DFT results

Compound  Case  Method  Remark  Energy of the transition state relative to the gas-phase reactant [eV]
N2H4(a) → NH2NH(a) + H(a) on the Mo(110) surface with a preadsorbed iodine density of 6.2 atoms/nm²  1.12 nm² cell  optB88-vdW//rev-vdW-DF2  the same calculation in rev-vdW-DF2 missed its lab check on clean surfaces' barriers; any barrier to entering the layer is left out  -0.31
reaction Rh(C2H4)2(Cp)* → Rh(C2H4)2* + (Cp)* on Rh(111) precovered with 1.9 (Cp) per nm²  1.57 nm² cell  r2SCAN+rVV10//rev-vdW-DF2  the same calculation in rev-vdW-DF2 missed its lab check on clean surfaces' barriers; the energy of spin polarization is rev-vdW-DF2's; any barrier to entering the layer is left out; only an estimate, as no saddle converged; the slab's lower magnetic state isn't used  -0.42
reaction Ru(Me-amd)2(CO)2* → Ru(CH3NC(CH3)NCH2)(Me-amd)(CO)2* + H* on Ru(0001) precovered with 12.6 Si per nm²  1.59 nm² cell, Me-amd: N,N'-dimethylacetamidinate  rev-vdW-DF2  this method missed its lab check on clean surfaces' barriers; the layer has a lower arrangement that the search missed; the surface itself rearranges; the search may have missed a lower arrangement of the layer  -0.36